Simulation summary

* CH<sub>3</sub>C(CH<sub>2</sub>)(CH<sub>3</sub>)N adspecies on the Si termination of TaSi<sub>2</sub>(10-12): rev-vdW-DF2 (remark: this method missed its lab check) ΔE<sub>f</sub> (vs. CH<sub>4</sub>(g), NH<sub>3</sub>(g), H<sub>2</sub>(g)) 1.55 eV
* amorphous indium gallium zinc oxide (In:Ga:Zn = 2:1:3 in atomic ratio) with interstitial oxygen, at a site where it rests at charge 0 as a peroxide ion, with O bonded to Ga at 1.91 Å, In at 2.38 Å, and O bonded to Zn at 2.01 Å, Zn at 2.02 Å, Zn at 2.15 Å, Fermi level at the conduction band minimum, against ½O2: HISS (remark: a learned potential made the glass; not checked against measurements, and a related check on crystals missed; one site in one model) formation energy in charge state 0 0.75 eV
* a-In-Ga-O (In:Ga = 2:1) containing an O_i defect, peroxo site, q = 0 geometry: d(O–Ga) = 1.88 Å, d(O–In) = 2.39 Å, d(O′–Ga) = 1.90 Å, d(O′–In) = 2.23 Å, E<sub>F</sub> = E<sub>C</sub>, vs. ½O<sub>2</sub>: DFT-HSE06 (remark: a learned potential made the glass; not checked against measurements, and a related check on crystals missed; a single hole may be bound too weakly; one site in one model; a lower form of another sort isn't counted) formation energy in charge state -1 0.72 eV
* interstitial molecular N<sub>2</sub> in low-density amorphous InGaZnO<sub>4</sub> (ρ = 5.24 g/cm³), adjacent to a void, where the charge 0 state is an N<sub>2</sub> molecule with one N bound to Zn (2.26 Å) and one bound to no metal, Fermi energy at the conduction band edge, relative to gaseous N<sub>2</sub>: DFT-r2SCAN (remark: a learned potential made the glass; not checked against measurements; without dispersion; one site in one model) formation energy in charge state 0 -0.08 eV
* one F atom replacing one O atom in amorphous In-Ga-Zn oxide (In:Ga:Zn atomic ratio 1:3:6), O site with Zn nearest neighbors at 1.93, 1.98, 2.00 and 2.11 Å before doping, E<sub>C</sub> − E<sub>F</sub> = 0, energies referred to ½F<sub>2</sub> and ½O<sub>2</sub>: DFT-r2SCAN (remark: a learned potential made the glass; not checked against measurements; one site in one model) formation energy in charge state +1 -0.85 eV
* a-In-Ga-O (In:Ga = 1:5) containing an O_i defect, peroxide dumbbell when relaxed at charge 0, O–Ga bonds of 1.93/2.01 Å at one end and 1.94/2.18 Å at the other, ε<sub>F</sub> at CBM, vs. ½O<sub>2</sub>: HSE06 (relaxed in HSE06) (remark: a learned potential made the glass; not checked against measurements, and a related check on crystals missed; one site in one model) formation energy in charge state 0 1.03 eV, formation energy in charge state -1 0.09 eV, formation energy in charge state -2 -1.84 eV
* Rh(hfac) adsorbed on Rh(111), hfac: hexafluoroacetylacetonate: RPBE//rev-vdW-DF2 (remark: the same calculation in rev-vdW-DF2 missed its lab check) ΔE<sub>form</sub>, energy zero set by solid Rh and H<sub>2</sub>O, CH<sub>4</sub>, HF and H<sub>2</sub> gases 13.01 eV
* the Ru adatom on hcp Ru(10-11), in a larger cell of 144 sites, ideal cut, lowest-energy termination: RPBE (remark: not checked against measurements) E<sub>form</sub> vs. bulk 0.75 eV
* CHOH adsorbed on the Mo(110) surface precovered with 2.7 × 10^14 CH<sub>2</sub>CHCH<sub>2</sub>/cm², 1.12 nm² of surface per periodic cell: optB88-vdW//rev-vdW-DF2 (remark: the same calculation in rev-vdW-DF2 missed its lab check on clean surfaces; an adsorbed state may be short-lived) ΔE<sub>f</sub> (vs. CH<sub>4</sub>(g), H<sub>2</sub>O(g), H<sub>2</sub>(g)) 1.13 eV, ΔΔE_ads vs. clean surface (positive = weaker binding) 0.13 eV
* CH<sub>2</sub>NC(CH<sub>3</sub>)NC* on Ni(111): r2SCAN+rVV10//rev-vdW-DF2 (remark: the same calculation in rev-vdW-DF2 missed its lab check) ΔE<sub>f</sub> (vs. CH<sub>4</sub>(g), NH<sub>3</sub>(g), H<sub>2</sub>(g)) 5.63 eV
* near-interfacial C_i defect in the SiO<sub>2</sub>-on-4H-SiC(11-20) structure, 4.7 Å into the amorphous SiO2 from interface 1, bonded to 2 O + 1 Si at charge +2, bonded to 1 O + 2 Si at charge -2, Fermi level at the VBM of 4H-SiC, against graphite: DFT-r2SCAN (remark: one site in one model; includes a wider rearrangement of the stack; the defect moves or rebonds away from this site; not converged with the cell's size; not checked against measurements) defect formation energy in charge state +1 4.34 eV
* Al(Me-amd)(C2H5) adsorbed on Al/Ir-terminated IrAl(110), Me-amd: N,N'-dimethylacetamidinate: r2SCAN+rVV10//rev-vdW-DF2 (remark: the same calculation in rev-vdW-DF2 missed its lab check) ΔE<sub>f</sub> [Al(s), CH<sub>4</sub>(g), NH<sub>3</sub>(g), H<sub>2</sub>(g) reference] 2.88 eV
* Mo(CH3C(CH2)(CH3)N)((CH3)3CN) adsorbed on Si-terminated Mo3Si(110): r2SCAN+rVV10//rev-vdW-DF2 (remark: the same calculation in rev-vdW-DF2 missed its lab check) ΔE<sub>f</sub> [Mo(s), CH<sub>4</sub>(g), NH<sub>3</sub>(g), H<sub>2</sub>(g) reference] 5.52 eV
* SiF<sub>2</sub>CH<sub>3</sub> adsorbate on the silicon-terminated (111) face of TiSi<sub>2</sub> in the C54 structure: optB88-vdW//rev-vdW-DF2 (remark: the same calculation in rev-vdW-DF2 missed its lab check) formation energy relative to CH<sub>4</sub>(g), SiH<sub>4</sub>(g), HF(g) and H<sub>2</sub>(g) -2.92 eV
* Hf(cyclo[CCHCHCHCH])Cl3 adsorbed on Hf/N-terminated HfN(100): optB88-vdW//rev-vdW-DF2 (remark: the same calculation in rev-vdW-DF2 missed its lab check) ΔE<sub>f</sub> [Hf(s), CH<sub>4</sub>(g), HCl(g), H<sub>2</sub>(g) reference] -3.90 eV
* one N atom replacing one O atom in amorphous In-Ga-Zn oxide (In:Ga:Zn atomic ratio 3:1:1), O site with In nearest neighbors at 2.10, 2.18, 2.23 and 2.40 Å before doping, E<sub>C</sub> − E<sub>F</sub> = 0, energies referred to ½N<sub>2</sub> and ½O<sub>2</sub>: DD-PBE0 (remark: a learned potential made the glass; not checked against measurements, and a related check on crystals missed; one site in one model) formation energy in charge state +1 6.40 eV, formation energy in charge state -1 3.50 eV
* CH<sub>2</sub>C(O)CHCC* on Co(0001): rev-vdW-DF2 (remark: this method missed its lab check) ΔE<sub>f</sub> (vs. CH<sub>4</sub>(g), H<sub>2</sub>O(g), H<sub>2</sub>(g)) 6.04 eV
* a-Ga-Zn-O (Ga:Zn = 5:1) containing an F_i defect, fluoride site in the -1 state, F bound to 2 Ga (1.93, 2.18 Å), E<sub>F</sub> at the CB edge, ref. ½F<sub>2</sub>: DD-PBE0 (remark: a learned potential made the glass; not checked against measurements; one site in one model) formation energy in charge state -1 -4.09 eV
* PH adsorbed on Si-terminated tetragonal MoSi2(112): rev-vdW-DF2 (remark: this method missed its lab check) energy of formation from PH<sub>3</sub>(g) and H<sub>2</sub>(g) -0.86 eV
* CH<sub>3</sub>CNCH<sub>2</sub> adsorbate on the aluminum-terminated (001) face of θ-CuAl<sub>2</sub>: optB88-vdW//rev-vdW-DF2 (remark: the same calculation in rev-vdW-DF2 missed its lab check) ΔE<sub>f</sub> (vs. CH<sub>4</sub>(g), NH<sub>3</sub>(g), H<sub>2</sub>(g)) 2.44 eV
* one F atom replacing one O atom in amorphous In-Ga-Zn oxide (In:Ga:Zn atomic ratio 1:1:4), O site with nearest neighbors before doping at 1.91, 1.95, 1.96 Å (Zn) and 2.18 Å (In), E<sub>C</sub> − E<sub>F</sub> = 0, energies referred to ½F<sub>2</sub> and ½O<sub>2</sub>: DD-PBE0 (remark: a learned potential made the glass; not checked against measurements; one site in one model) formation energy in charge state +1 -0.56 eV
* atomic Si adsorbed on Co/Si-terminated CoSi(100) precovered with 7.7 O per nm², 1.17 nm² of surface per periodic cell: RPBE//rev-vdW-DF2 (remark: the same calculation in rev-vdW-DF2 missed its lab check on clean surfaces; the layer rearranges into a lower form than its reference; the layer has a lower arrangement that the search missed) energy of formation from SiH<sub>4</sub>(g) and H<sub>2</sub>(g) 0.16 eV, ΔΔE_ads vs. clean surface (positive = weaker binding) 0.21 eV
* Si vacancy near the interface of HfO2/SiO2 on Si0.75Ge0.25(001) strained to Si, 7.3 Å into the Si0.75Ge0.25 from interface 1, the upper (001) face of Si0.75Ge0.25 against SiO2, at a site bonded to 2 Ge + 2 Si, Fermi level at the VBM of Si0.75Ge0.25, against Si: HISS (remark: one site in one model; a nearby site is lower; a lower state of another sort isn't counted; not converged with the cell's size; not checked against measurements) defect formation energy in charge state +1 3.85 eV
* F on O's site in amorphous In-Ga-Zn oxide (In:Ga:Zn = 1:4:1), at an O site originally bonded to Ga at 1.80 Å, Ga at 1.81 Å, Ga at 2.03 Å, Fermi level at the conduction band minimum, against ½F2 and ½O2: DFT-r2SCAN (remark: a learned potential made the glass; not checked against measurements; one site in one model; the ion has left its site, so it's more like an interstitial near a neutral vacancy) formation energy in charge state -1 0.46 eV
* a-In-Zn-O (In:Zn = 1:1) containing an H_i defect, site average, E<sub>F</sub> at the conduction-band edge, referenced to ½H<sub>2</sub>: DFT-HSE06 (remark: a learned potential made the glass; not checked against measurements; some of its traps are shallow in r2SCAN, and may ionise in a larger cell) formation energy in charge state -1 0.82 eV, E<sub>f</sub> (q = -1, hydride only at q = -1) 1.35 eV
* Ni(CH3N(CH3)CH2CHN(CH3)CH3) adsorbed on Si-terminated NiSi2(111): optB88-vdW//rev-vdW-DF2 (remark: the same calculation in rev-vdW-DF2 missed its lab check) ΔE<sub>f</sub> [Ni(s), CH<sub>4</sub>(g), NH<sub>3</sub>(g), H<sub>2</sub>(g) reference] 4.13 eV
* one Cl atom replacing one O atom in amorphous In-Ga-Zn oxide (In:Ga:Zn atomic ratio 5:1:3), parent site O, CN = 4: Ga 1.88 Å, In 2.16 Å, In 2.18 Å, In 2.23 Å, Fermi level: CBM, references: ½Cl<sub>2</sub>, ½O<sub>2</sub>: DD-PBE0 (remark: a learned potential made the glass; not checked against measurements; one site in one model) formation energy in charge state +1 2.99 eV, formation energy in charge state -1 4.20 eV
* Ti(NH3)CpCl3 adsorbed on N/Ti-terminated TiN(100): optB88-vdW//rev-vdW-DF2 (remark: the same calculation in rev-vdW-DF2 missed its lab check) ΔE<sub>form</sub>, energy zero set by solid Ti and CH<sub>4</sub>, HCl, NH<sub>3</sub> and H<sub>2</sub> gases -2.21 eV
* O vacancy near the SiO<sub>2</sub>/GaN interface, polar faces of GaN, GaN(000-1)/a-SiO<sub>2</sub>, N face, interface 2, 1.4 Å into a-SiO<sub>2</sub>, site coordinated by 2 Si, Fermi energy at the GaN valence-band edge, vs. O<sub>2</sub> molecules: HISS (remark: one site in one model; includes a wider rearrangement of the stack; not converged with the cell's size; not checked against measurements) defect formation energy in charge state +2 -0.40 eV
* CHCHCHCHC(C)O* on Ir(211): optB88-vdW//rev-vdW-DF2 (remark: the same calculation in rev-vdW-DF2 missed its lab check) ΔE<sub>f</sub> (vs. CH<sub>4</sub>(g), H<sub>2</sub>O(g), H<sub>2</sub>(g)) 5.50 eV
* interstitial O in amorphous In-Ga-Zn oxide (In:Ga:Zn = 10:1:1), at a site where it rests at charge 0 as a peroxide ion, with O bonded to Zn at 2.00 Å, In at 2.14 Å, and O bonded to In at 2.17 Å, In at 2.41 Å, Fermi level at the conduction band minimum, against ½O2: DFT-HSE06 (remark: a learned potential made the glass; not checked against measurements, and a related check on crystals missed; one site in one model) formation energy in charge state 0 0.73 eV, formation energy in charge state -2 -0.43 eV
* interstitial O in amorphous In-Ga-Zn oxide (In:Ga:Zn = 4:1:1), at a site where it rests at charge 0 as a peroxide ion, with O bonded to In at 2.12 Å, Ga at 2.18 Å, and O bonded to Zn at 1.97 Å, In at 2.12 Å, Fermi level at the conduction band minimum, against ½O2: HISS (remark: a learned potential made the glass; not checked against measurements, and a related check on crystals missed; one site in one model; includes a lasting rearrangement of the glass) formation energy in charge state 0 0.87 eV, formation energy in charge state -2 -2.29 eV